tetragonal RhPtAl2 (space group P4/mmm, tetragonal) by LDA → calculated E_g 0.00 eV
orthorhombic Sn2InSbSe5 (space group Cmc21, orthorhombic), two-dimensional (2D) nanosheet, N = 2 layers by rVV10 → ionization potential (IP) 4.72 eV
In5P2As2Sb (space group Cm), (010) surface, 6.5 Å film by r2SCAN → ionization potential (IP) 5.16 eV
orthorhombic InGa2As3 (space group Pmm2, orthorhombic), C on the As site (site 3 of 4), with 16.7% carbon by r2SCAN → calculated max. energy gap near E_F 0.219 eV, calculated E_gap (HOMO-LUMO) 0.000 eV
orthorhombic EuIrSn2 (space group Cmcm, orthorhombic), (001) facet, 15.0 Å slab by PET-OMat-S (machine-learned potential) → surface energy σ 0.87 J/m2
orthorhombic Ti3Co2Si3 (space group Cmcm, orthorhombic) by MACE-MPA-0 (machine-learned potential) → isotropic shear modulus μ (Hill approximation) 87.04 GPa, modulus of elasticity (Hill average) 223.8 GPa, maximum phonon frequency at Γ (simulation cell) 467.4 cm⁻¹, Poisson's ratio from the Hill-averaged bulk and shear moduli 0.286, longitudinal sound velocity v_l (polycrystalline) 7.416 km/s, speed of sound (shear waves, polycrystal) 4.061 km/s
triclinic PtBr2I2 (space group P-1, triclinic), neutral I monovacancy (site 1 of 2), periodic cell with 30 atoms by rVV10 (remark: doubtful) → total magnetic moment per cell 0.467 μ_B, maximum local spin moment 0.081 μ_B
cubic Mg3CdS4 (space group P-43m, cubic), Te on the S site, 1/16 substitution by DD-r2SCANH → calculated max. energy gap near E_F 4.130 eV, calculated E_gap (HOMO-LUMO) 4.130 eV
TiNbWAl5 (space group P4/mmm) by r2SCAN+rVV10 → density of states N(E) averaged over approximately E_F ± 0.4 eV 0.510 states/eV per atom
KSrBi (space group P63/mmc) by PBEsol → calculated E_g 0.00 eV
monoclinic ZrS3 (zirconium trisulphide) (space group P21/m, monoclinic), Co on the Zr site, 1/8 substitution by rVV10 → energy of substitution 5.60 eV
orthorhombic In2Ga6AsP3Sb4 (space group Fmm2, orthorhombic) by B1WC (remark: doubtful: it includes the strain energy of another functional's geometry) → ΔH_mix relative to InGa3P2Sb2 (P-4m2) and InGa3As2Sb2 (P-4m2) 0.643 meV per atom
Cs2PdTeO6 (space group P-3m1), (11-20) surface, 12.8 Å film by r2SCAN → electron affinity (EA) 4.24 eV
tetragonal FePt4Pd (space group P4/mmm, tetragonal), (110) facet, 5.8 Å slab by PBEsol → E_vac − E_F 5.39 eV
Cu4LaSb3O4S2Se2 (space group I4mm) by B3PW91 (remark: doubtful: it includes the strain energy of another functional's geometry) → ΔH_mix relative to Cu2Sb2O2SSe (P4mm) and Cu2La2O2SSe (P4mm) -30.90 meV per atom
cubic TaMnCo2 (space group Fm-3m, cubic) by r2SCAN → density of states N(E) averaged over approximately E_F ± 0.4 eV 0.426 states/eV per atom, near-E_F spin polarization 73.78 %, maximum local spin moment 3.638 μ_B
trigonal HfSi2C3 (space group P3m1, trigonal), Al on the Si site (site 4 of 4), with 25% aluminum by SCAN (remark: doubtful: the moment doesn't fit the electron count, so bands are partly filled on this k-mesh) → total magnetic moment per cell 0.536 μ_B, maximum local spin moment 0.149 μ_B
orthorhombic EuZnCuGa2 (space group I212121, orthorhombic) by PBEsol → average distance d_avg from Zn to the 4 nearest atoms 2.508 angstrom
trigonal Al4PAsSb2 (space group P3m1, trigonal), Ti on the Al site (next to 1 As and 3 Sb), 1/36 substitution by r2SCAN+D3(BJ)-ATM → total magnetic moment per cell 1 μ_B, maximum local spin moment 0.862 μ_B
tetragonal BaPd2Sn2 (space group P4/nmm, tetragonal), (100) facet, 4.7 Å slab by HSE06 → calculated E_g 0.00 eV
triclinic Zr13V2Ni12Al3 (space group P1, triclinic), closely spaced impurity pair by HISS (remark: doubtful: it includes the strain energy of another functional's geometry) → pair binding energy (negative = bound) 0.850 eV
cubic TiMnFeCo (space group F-43m, cubic), (110) facet, 4.0 Å slab by PBEsol (remark: doubtful) → density of states N(E) averaged over approximately E_F ± 0.2 eV 1.176 states/eV per atom, near-E_F spin polarization 8.65 %, maximum local spin moment 2.702 μ_B
tetragonal Ca2PdH4 (space group I4/mmm, tetragonal) by HSE06 → calculated minimum direct band gap 1.293 eV
hexagonal Zr2N2Se (space group P63/mmc, hexagonal), (10-11) facet, 6.1 Å slab by r2SCAN → electron affinity (EA) 4.84 eV